Calculated properties

With revTPSS, we obtain for rutile VO$_{2}$ (remark: doubtful: it includes the strain energy of another functional's geometry) a heat of formation of -2.32 eV per atom. When it is measured, the formation enthalpy is -713 kJ/mol (tetragonal).

Calculations on Li2SrTa2S7 (I4/mmm) with GGA-PBE (remark: doubtful: it includes the strain energy of another functional's geometry) yield a heat of formation of -1.11 eV per atom.

Calculations on Ge$_{2}$SbInTe$_{5}$ (P3m1, trigonal) (P3m1 site ordering, fraction of unlike pairs = 30%) with rVV10 yield a heat of formation of -0.15 eV per atom.

With GGA-PBE, we obtain for SrAl$_{2}$ZrO$_{6}$ (P4/mmm, tetragonal) a heat of formation of -2.93 eV per atom.

Calculations on TaBGe$_{2}$ (P3m1, trigonal) with PET-OMat-S (machine-learned potential) yield a heat of formation of 0.35 eV per atom.

Calculations on AuNi$_{3}$In$_{2}$ (P$\bar{6}$m2, hexagonal) with RPBE yield a heat of formation of -0.13 eV per atom.

Calculations on CePt2Si2 (P4/nmm) with PET-OMat-S (machine-learned potential) yield a heat of formation of -1.09 eV per atom.

Calculations on BeGeCTe (I2$_{1}$2$_{1}$2$_{1}$, orthorhombic) with GGA-PBE (remark: doubtful: it includes the strain energy of another functional's geometry) yield a heat of formation of 0.43 eV per atom.